First-principles data

r2SCAN+rVV10 predicts that ZrZnBi2 (C2/m) has a crystal density of 9.97 g/cm^3, an energy relative to competing phases of 47 meV per atom, a cohesive energy E_c of 3.45 eV atom⁻¹ and a DOS at E_F of 0.29 per eV per atom.
r2SCAN predicts that the (102) surface of CuAlTe2 (I-42d) has a surface energy per unit area of 0.45 J/m^2.
r2SCAN gives Co3Ni (P63/mmc, No. 194) a crystal density of 9.22 g/cm^3, an energy relative to competing phases of -9 meV per atom, a cohesive energy E_c of 4.73 eV atom⁻¹ and a DOS at E_F of 0.50 per eV per atom.
r2SCAN predicts that SrNiPd4(10-10) surface (P-6m2, No. 187) has a surface energy per unit area of 1.34 J/m^2.